We ran DFT (r2SCAN) on MgNb2Pd9 in P4/mmm and found that its minimum niobium–palladium bond distance d_min is 2.68 Å, its closest Pd–Pd contact distance is 2.75 Å and its minimum magnesium–palladium bond distance d_min is 2.78 Å.